Simulation summary

## diffusion of the pair of substitutional B and a vacancy on Si sites along the (011) twin boundary in MnP-type NiSi
r2SCAN meta-GGA results
remark: not checked against measurements
migration barrier (along [100]): 1.17 eV
migration barrier (along [01-1]): 1.05 eV
migration barrier in the easiest direction minus the bulk's: 0.18 eV
migration barrier in the easiest direction minus the bulk's, plus the segregation energy: -0.26 eV

## bare β-Si3N4(0001), reaction ZrCp(NMe2)3 → Zr(C5H5)(NMe2)2* + NMe2* (dissociative adsorption), 1.50 nm² cell
rev-vdW-DF2//r2SCAN+rVV10 results
remark: r2SCAN+rVV10 missed its lab check on barriers
activation barrier (from the adsorbed state): 1.16 eV
transition-state energy (relative to the separated reactants): -4.88 eV
reverse barrier: 0.43 eV

## unsupported (101) nanosheet comprising 8 cationic layers of orthorhombic Pca21-HfO2, P ∥ c, 2 H2O(ads) per face and 1 H⁺ transferred (+ face → − face) per 36 Å² cell
r2SCAN on r2SCAN+rVV10 geometries results
remark: not checked against measurements; the bare film is only metastable
energy change from the bare film (per cell, taking up H2O, negative if favorable): -8.503 eV

## (2×1)-reconstructed diamond(100), dimer atoms each terminated by one F, etch step (*C)2(*CF)CF + HF(g) → (*C)2CF2 + *CHF (HF breaking the C-C dimer bond), computational cell spanning 1.01 nm² in the surface plane
r2SCAN+rVV10 results
remark: this method missed its lab check on barriers
activation barrier (from the adsorbed state): 6.02 eV
transition-state energy (relative to the separated reactants): 5.89 eV
reverse barrier: 0.49 eV
overall barrier (largest rise from any state to a later one): 6.02 eV

## initially unpassivated silicon (111), 2×2 adatom model with rest atoms, after adsorbing 11.7 iodine atoms per nm², removal of one surface atom as SiI4(g), simulation cell with a 1.53 nm² cross-section parallel to the surface
r2SCAN+rVV10 results
remark: not checked against measurements; a rebuilt layer, which a real surface needn't reach; an upper bound
removal energy (at the easiest site found, with any ligands taken from the surface): 1.28 eV

## uncovered (110) face of molybdenum, surface Mo atom (bonded to 10 Mo, and to N and Mo of the adsorbate; 0.1 Å above the adsorbate-free surface's top heavy atom; one of 2 alike) beside intact adsorbed Mo(NtBu)2(NMe2)2, adsorbed at an areal density of 0.65/nm²
r2SCAN ΔSCF on r2SCAN+rVV10 geometries results
remark: its lab check passed, but had no case like this; at best metastable, as a reacted form is lower
core-level Mo 3d5/2 binding energy (from the Fermi level, calibrated to one measured line): 227.78 eV
core-level Mo 3d5/2 binding-energy shift (relative to the substrate's own line): -0.12 eV
initial-state part of the Mo 3d5/2 shift (relative to the substrate's own line): -0.05 eV
final-state (screening) part of the Mo 3d5/2 shift (relative to the substrate's own line): -0.07 eV

## the gas-phase abstraction In(CH3)3 + CF3 → In(CH2)(CH3)2 + CHF3
r2SCAN-D4//ωB97X-D3(BJ) results
remark: the same calculation in ωB97M-V missed its lab check on activation energies
activation enthalpy at 298 K (from separated reactants, doublet path): 14.6 kJ/mol

## Mg3CdTe4 (P-43m), Pd on Mg's site, an ordered alloy
DD-RSH-CAM results
emission width at 300 K (electron capture at charge 0): 0.28 eV